compound & case & theory & remark & result \\
\hline
reaction Al(CH3CH(CH2)CH3)(acac)* → Al(acac)* + CH3CH(CH2)CH3* on Al/Cu-terminated η2-CuAl(001) (axes b < c < a) & acac: acetylacetonate & optB88-vdW//rev-vdW-DF2 & the same calculation in rev-vdW-DF2 missed its lab check; the barrier may be too low, as DFT didn't follow the whole path; a much lower path may exist & forward activation barrier from the adsorbed reactant 1.87 eV \\
the reaction CF3C(O)2CHC(CF3)O* → CF3C(O)2CC(CF3)O* + H* on Ir(100) & - & r2SCAN+rVV10//rev-vdW-DF2 & the same calculation in rev-vdW-DF2 missed its lab check & forward activation barrier from the adsorbed reactant 0.58 eV \\
the reaction HCOOH* → HCOO* + H* on Rh(111) precovered with 1.9 (MeCp) per nm² & 1.57 nm² cell & rev-vdW-DF2 & this method missed its lab check on clean surfaces' barriers & forward activation barrier from the adsorbed reactant 0.17 eV; reverse barrier referenced to the products adsorbed separately 0.98 eV \\
reaction Ru(cod)(CO)3* → Ru(cyclo[CCH2CH2CHCHCH2CH2CH])(CO)3* + H* on Ru(0001) precovered with 1.3 cod per nm² & 1.59 nm² cell, cod: 1,5-cyclooctadiene & rev-vdW-DF2 & this method missed its lab check on clean surfaces' barriers; an adsorbed state may be short-lived; only an estimate, as no saddle converged & forward activation barrier from the adsorbed reactant 0.64 eV \\
H transfer to the surface, BH₂OC(CH₃)(CHC(CH₃)(O))* → BHOC(CH₃)(CHC(CH₃)(O))* + H*, on Mo(110) & - & r2SCAN+rVV10//rev-vdW-DF2 & the same calculation in rev-vdW-DF2 missed its lab check; a lower, chelated state may have been missed & forward activation barrier from the adsorbed reactant 0.37 eV \\
the reaction Ru(cyclo[C(CH2CH2)CHCHCHCH])* → Ru* + cyclo[C(CH2CH2)CHCHCHCH]* on Al/Ru-terminated RuAl(110) & - & optB88-vdW//rev-vdW-DF2 & the same calculation in rev-vdW-DF2 missed its lab check; the saddle has no imaginary mode on a rigid slab; a much lower path may exist; DFT didn't follow the whole path & forward activation barrier from the adsorbed reactant 1.33 eV \\
Al(CH₃)₃F* fragmentation step giving Al(CH₃)₂F* + CH₃* on an Pt(111) slab & - & RPBE//rev-vdW-DF2 & a bond is so stretched that an adsorbate may be little more than its pieces & forward activation barrier from the adsorbed reactant 0.19 eV \\
the reaction CH3N(CH2)CH3* → CH3N(CH2)CH2* + H* on Al/Cu-terminated θ-CuAl2(101) & - & rev-vdW-DF2 & this method missed its lab check & forward activation barrier from the adsorbed reactant 1.11 eV \\
the reaction NiCp(NO)* → Ni(Cp)* + NO* on Ni/Si-terminated NiSi(111) precovered with 2.6 N(CH3)2 per nm² & 1.16 nm² cell & RPBE//rev-vdW-DF2 & the layer rearranges into a higher form than its reference, and a lower one may exist; an adsorbed state may be short-lived; the reactant is unbound in this method, so this means little & forward activation barrier from the adsorbed reactant 0.69 eV \\
reaction Ni(iPr-amd)2* → Ni(iPr-amd)* + iPr-amd* on Al/Ni-terminated NiAl(110) precovered with 1.8 CH3CH(CH2)CH3 per nm² & 1.64 nm² cell, iPr-amd: N,N'-diisopropylacetamidinate & r2SCAN+rVV10//rev-vdW-DF2 & the same calculation in rev-vdW-DF2 missed its lab check on clean surfaces' barriers; the barrier may be far too high, as the path may not begin at the reactant's lowest pose; the surface itself rearranges; the layer rearranges into a higher form than its reference, and a lower one may exist & forward activation barrier from the adsorbed reactant 1.50 eV \\
the reaction HfNF3* → HfNF2* + F* on Hf/N-terminated HfN(100) & - & rev-vdW-DF2 & this method missed its lab check & forward activation barrier from the adsorbed reactant 1.23 eV \\